[HSE] 3C-SiC, Au atom occupying a Si lattice site (Au_Si), net magnetization 2 μB (q = -1), 1 μB (q = -2) (remark: the spin is unsure; such barriers missed their lab check, and real ones can be far lower): classical electron-capture energy barrier from the crossing of the configuration-coordinate curves, initial charge -1 = 0.03 eV, Marcus barrier for electron capture in charge state -1 = 0.03 eV
[r2SCAN on r2SCAN+rVV10 geometries] low-density amorphous form of SiO2, reaction Si-O + H2 → Si-H + H-O of one molecule with one Si-O bond, for one representative 1.62 Å Si–O bond, attacked Si coordinated by 4 O, leaving O by 2 Si, Si–O–Si angle 129° (remark: not checked against measurements; the glass is a bond-switching model): pre-reactive complex energy relative to the separated reactants (free molecule and empty glass) = -0.02 eV
[r²SCAN] Mo on the Si site at the (011) twin boundary in MnP-type NiSi, solute swapped for a Si atom 1.5 Å from the plane of the boundary, one per 0.66 nm² of boundary area (remark: not checked against measurements): solute binding energy relative to a substitutional site in bulk NiSi, negative if bound = 0.04 eV
[LDA on r2SCAN+rVV10 geometries] a free-standing (001) film of 3 cation layers cut from polar orthorhombic (Pca21) Hf0.5Zr0.5O2, polar axis c, Hf and Zr in alternate planes, 1×2 cell, with 1 × (O²⁻ added on the positive face and O²⁻ taken off on the negative face) per 53 Å² cell (remark: not checked against measurements; it may have no barrier to the lower form; only metastable): specific surface energy (mean of both faces) = 2.13 J/m2, relative energy ΔE referenced to monoclinic P21/c bulk = 1217.1 meV per cation, vacuum level step across the film (positive-polarization side minus negative-polarization side) = 0.68 eV
[r2SCAN with a full core hole] In-Ga-O in the amorphous phase (In:Ga at. ratio 1:2), O atom (neighbours Ga at 1.91 Å (which has 4 O), Ga at 1.93 Å (5 O), In at 2.05 Å (5 O); 1.44 Å from the defect) at an O vacancy (charge +2; the missing O was bonded to 1 In and 2 Ga; nearest metals Ga at 1.7 Å, Ga at 2.0 Å, In at 2.5 Å, Ga at 3.0 Å and Ga at 3.0 Å), smeared by 1 eV, energy axis anchored to the peak position measured for ZnO (remark: such values missed their lab check; a learned potential made the glass): X-ray absorption onset E_onset at the O K edge (0.25 Mb criterion) = 532.27 eV, O K-edge XAS centroid (528–548 eV) = 538.63 eV, E_peak (O K-edge XAS, peak 1 of 4) = 534.4 eV, O K-edge photoabsorption peak location (no. 2 of 4) = 536.7 eV, energy position of peak 3 of 4 in the O K-edge absorption spectrum = 539.2 eV, O K-edge XANES peak energy (peak 4 of 4) = 546.2 eV
[PBEsol on HSE06 geometries] zinc-blende GaAs (space group F-43m), interstitial W, charge +1, spin 1/2, about C3v symmetry, nucleus: As with 4 Ga at 2.48 to 2.59 Å and 1 W at 2.78 Å, 2.78 Å from the atom with the most spin, mean of 3 alike: ⁷⁵As nuclear quadrupole coupling constant = 29.6 MHz, spin density integrated over the atom's Voronoi cell = 0.053 electrons
[rev-vdW-DF2] SiF4 adsorption complex on clean Ta(110), non-dissociative adsorption, θ = 0.81 nm⁻² (remark: at best metastable, as a reacted form is lower in r2SCAN+rVV10): shortest F-Ta bond length between adsorbate and surface = 2.18 Å
[r2SCAN+rVV10] Al2SiO5 glass, reaction Al-O + NH3 → Al-NH2 + H-O of one molecule with one Al-O bond, reactant complex, one representative bond of original length 1.8 Å between the attacked Al (bound to 4 O) and the leaving O (bound to 3 Al, at 123° and 127° to the bond) (remark: a learned potential made the glass; other bonds change too): distance between the attacked Al and the leaving O = 1.82 Å, r(Al_attacked–N_molecule) = 2.60 Å, distance of the transferred hydrogen atom from the molecule's nitrogen atom = 1.02 Å, O(leaving)–H(transferred) distance = 1.65 Å
[PBEsol on r2SCAN geometries] NbSi2 (space group P6222), Ta migration by the vacancy mechanism, on Nb's site, paired with a vacancy of Nb (remark: not checked against measurements): solute–vacancy binding enthalpy at 0 K (positive when the pair is bound) = 0.00 eV
[HSE06+rVV10 on r2SCAN+rVV10 geometries] single Zn atom on free-standing monolayer 1H-WSe2 with a V_WSe6 vacancy complex (one W and its six Se neighbours missing) (remark: the same calculation in r2SCAN+rVV10 missed its lab check; the empty opening is metastable): E_sheet + E_free atom − E_sheet+atom at the most stable site = 3.51 eV, energy of the most strongly bound site measured from the adatom state on the pristine sheet = -3.29 eV
[rev-vdW-DF2] HF adsorbate on RuSi(110) in the CsCl structure, terminated by both Ru and Si, carrying 15.4 preadsorbed F per nm², in-plane cell area 0.97 nm² (remark: this method missed its lab check on clean surfaces; the surface itself rearranges; the layer rearranges into a lower form than its reference; an adsorbed state may be short-lived; the layer has a lower arrangement that the search missed; the search may have missed a lower arrangement of the layer; may include a further rebuilding of the surface; the layer is metastable): E_ads (negative if bound) = -0.17 eV, change in adsorption energy relative to the clean surface (positive = weaker binding) = 0.01 eV
[HSE] near-interface H interstitial in the nitrided SiO2/4H-SiC(11-20) stack, 0.2 Å into the 4H-SiC from interface 1, bonded to 1 N at charge +1, bonded to 1 Si at charge -1, Fermi level at the VBM of 4H-SiC, against H2 molecules (remark: one site in one model; not checked against measurements): E_f (q = +1) = -1.45 eV, E_f (q = 0) = 2.61 eV, E_f (q = -1) = 3.81 eV
[LAK on r2SCAN geometries] amorphous In-Ga-Zn oxide (In:Ga:Zn = 2:1:3), O atom (bonded to 2 In and 2 Zn; 3.07 Å from the defect) at interstitial H (charge -1; as a hydroxyl; nearest metals In at 2.5 Å, In at 2.5 Å, Zn at 2.9 Å, In at 2.9 Å and Zn at 3.0 Å) (remark: such values missed their lab check; a learned potential made the glass; metals trap two of the electrons, and in HSE06 such forms are almost never as stable as charge +1; includes a lasting rearrangement of the glass): ¹⁷O NMR quadrupolar coupling parameter C_Q = -2.37 MHz
[PBE0-D3(BJ)//ωB97X-D3(BJ)] gas-phase protolysis Cu(P(CH3)3)Cp + HI → Cu(P(CH3)3)I + CpH (remark: the same calculation in ωB97M-V missed its lab check on activation energies): activation enthalpy at 298 K relative to the separated reactants on the singlet surface = -10.7 kJ mol⁻¹
[binary-encounter-Bethe (BEB) theory on G0W0 levels//ωB97X-D3(BJ)] gaseous CFCl3, name: trichlorofluoromethane (remark: not checked against measurements): total electron impact ionisation cross-section at 12 eV = 0.0109 Å², total electron impact ionisation cross-section at 15 eV = 1.15 Å², total electron impact ionisation cross-section at 20 eV = 3.76 Å², total electron impact ionisation cross-section at 30 eV = 7.74 Å², total electron impact ionisation cross-section at 50 eV = 11.3 Å², total electron impact ionisation cross-section at 70 eV = 12.2 Å²
[ωB97M-V//ωB97X-D3(BJ)] homogeneous gas-phase protolytic reaction between Pt(CH3)2(CO)2 and HI producing Pt(CH3)I(CO)2 and CH4: Eckart-barrier tunneling enhancement factor at the highest saddle point at 100 °C = 2.5, Eckart-barrier tunneling enhancement factor at the highest saddle point at 200 °C = 1.7, Eckart-barrier tunneling enhancement factor at the highest saddle point at 300 °C = 1.4, Eckart-barrier tunneling enhancement factor at the highest saddle point at 400 °C = 1.3
[RPBE on rescaled r2SCAN geometries] Zr (space group P6_3/mmc), F trapped at a vacancy (remark: not checked against measurements): log10 of the vacancy concentration per host atom required to trap 50% of the F at 100 °C = -8.9, log10 of the vacancy concentration per host atom required to trap 50% of the F at 400 °C = -5.3, log10 of the vacancy concentration per host atom required to trap 50% of the F at 800 °C = -3.6
[ωB97M-V/SMD//B3LYP-D4] first transition state in the aqueous cleavage of the Si-Cl bond of Si(SiH3)3-Cl (a cluster model of silicon after a halogen's etch) by HF, 4 further explicit waters, etchant at 1 mol/L, associative path; at this point: Si-F forms and H transfer: Wiberg bond order between the central Si and the leaving Cl = 0.68, IAO-derived charge of the silicon center = 0.27 e, leaving Cl atom charge (IAO) = -0.47 e, Si-F Wiberg bond order (forming bond) = 0.12
[GGA-PBEsol] tetragonal (P42/nmc) Hf0.75Zr0.25O2 with Ge on 6.25% of the cation sites, stress-free, one quasi-random Hf23Zr7Ge2O64 cell (remark: the same calculation in r2SCAN+rVV10 missed its lab check; the tetragonal cell is distorted, and is tetragonal only on average; the cell is held, and may deform if free): mean strain-clamped static permittivity, electronic plus ionic = 47.2, lowest principal clamped static permittivity ε^S = 20.1, middle principal static relative permittivity at fixed strain = 52.1, largest eigenvalue of the static dielectric tensor at fixed strain = 69.4
[rev-vdW-DF2] hydroxylated (0001) surface of α-Al2O3 at a bridging OH coverage of 15.3 nm⁻², band of the O-H stretch of hydrogen-bonded OH bonded to two Al (the lower in wavenumber of 2 such; one mode per cell) at the reacting site after the step O-H* + MoOCl4 → O-MoOCl3* + HCl, in-plane cell area of 1.4 nm² (remark: not checked against measurements; the product may have lower forms): absolute IR intensity A per cell (E-field perpendicular to the surface) = 75 km/mol
[r2SCAN+rVV10] wz-Al0.67Sc0.33N:Zn,Si with 8.33% Zn and 8.33% Si as percentages of all cation sites, zero stress, one Al24Sc16Si4Zn4N48 SQS supercell, coherent switching path through the planar layered-hexagonal structure: saddle-point volume per cation site = 21.94 Å³, (c/a)_TS = 1.268, calculated band gap (at the transition state) = 1.74 eV
[rev-vdW-DF2] TaI5(ads) → TaI4(ads) + I(ads) on Al3Ta(110) (Al termination, H precoverage 17.2 nm⁻²), in-plane cell area 1.4 nm² (remark: this method missed its lab check on clean surfaces' barriers; the surface itself rearranges; the search may have missed a lower arrangement of the layer; may include a further rebuilding of the surface; any barrier to entering the layer is left out): TS energy vs. gas-phase reactant = -1.87 eV
[ωB97M-V/C-PCM//B3LYP-D4] aqueous-solution reaction CH3C(O)OOH + SiF3(Si(GeH3)2(SiH3)) ⇌ CH3COOH + SiF3(OSi(GeH3)2(SiH3)), read left to right, undissociated solutes at 1 mol L⁻¹ in pure water, no explicit solvent molecules (remark: checked against only a few measurements): Gibbs free energy of reaction at 25 °C = -505.2 kJ mol⁻¹
[DD-PBE0 on HSE06 geometries] diamond (C), substitutional vanadium, spin-1/2 center with net charge 0 and nearly D2d geometry: summed spin population Σρ(C) = 0.11 electrons, summed spin population Σρ(V) = 0.89 electrons
[RPBE//rev-vdW-DF2] adsorbed Al(CH3)2ClI splitting into adsorbed Al(CH3)ClI and CH3 on the η2-CuAl(001) slab (Al/Cu-terminated, axes b < c < a) (remark: this method puts whole depositions too far uphill): reaction energy at infinite separation of the adsorbed species = -0.50 eV
[ωB97M-V/SMD//B3LYP-D4] the second transition state in the aqueous oxidation of the Si-Ge bond of Si(GeH3)2(OH)-GeH3 (a cluster model of SiGe) by H2O2 with F⁻, 3 further explicit waters, etchant at 1 mol/L, its parts already together, multistep oxidation; at this point: Ge-O forms, Si-Ge breaks, O-O breaks and H transfer: Wiberg bond order between the central Si and the leaving Ge = 0.72, IAO-derived charge of the silicon center = 0.92 e, leaving Ge atom charge (IAO) = 0.15 e
[r2SCAN on HSE06 geometries] rutile GeO2, Al–Al defect pair (Al_Ge–Al_Ge), charge -1, spin 1/2, about Cs symmetry, nucleus: O with 2 Ge at 1.85 to 1.87 Å and 1 Al at 1.91 Å, 2.67 Å from the atom with the most spin, mean of 2 alike: ¹⁷O quadrupole coupling constant = 6.40 MHz, spin density integrated over the atom's Voronoi cell = 0.036 electrons
[r2SCAN molecular dynamics] hydrogen-terminated Si0.5Ge0.5 (100)-(2×1) with singly capped dimer atoms, modified by adding 4.9 × 10¹⁴ cm⁻² of HCl, recoil ejection of H from the surface, T = 0 K, cell area A = 1.22 nm², outward recoil ⊥ surface, H bound to 1 surface Ge, height −1.98 Å relative to the topmost atom (remark: not checked against measurements): est. post-escape outward K.E. of H (recoil energy 3.443 eV) = 0.15 eV, est. post-escape outward K.E. of H (recoil energy 4.85 eV) = 1.54 eV
[B3LYP-D4/C-PCM] intermediate in the aqueous oxidation of the Si-H bond of Si(OH)-H on an edge of a ten-atom cage cut from silicon and capped with H, as on a (100) face (a cluster model of silicon) by H2O2 with F⁻, 3 further explicit waters, etchant at 1 mol/L, its parts already together, multistep oxidation; at this point: adduct: length of the Si–H bond to the leaving group = 1.506 Å
[harmonic transition-state theory on RPBE//rev-vdW-DF2] Si3H8(ads) → SiH3SiH2SiH2(ads) + H(ads) on NiSi2(111) (Si termination, Cl precoverage 8.7 nm⁻²), in-plane cell area 1.15 nm² (remark: the surface itself rearranges; the layer rearranges into a higher form than its reference, and a lower one may exist): log10 of the reverse rate coefficient in s⁻¹ per surface site at 300 °C, for unit coverages of the reacting species = 7.0, common logarithm of the reaction probability per surface collision from the gas phase at 300 °C, layer blocking not included = -28.3
[HSE] rutile TiO2 (space group P4_2/mnm), Ir atom occupying a Ti lattice site (Ir_Ti), net magnetization 2 μB (q = +1), 1 μB (q = 0) (remark: depends on the cell's size; such energies were too low in their lab check): Eem^vert (e⁻ capture, initial q = +1) = 1.17 eV, vertical excitation energy from the defect level to the CBM, initial charge state 0 = 2.60 eV
[PBE0-D3(BJ)/SMD//B3LYP-D4 with 12 explicit outer waters] reduction [WO2Cl(OH)2(H2O)]⁻ + H⁺ + e⁻ = [WOCl(OH)3(H2O)]⁻ in aqueous solution (remark: the method's mean absolute error on like measurements is 0.19 V): standard electrode potential relative to the standard hydrogen electrode (SHE) = -0.44 V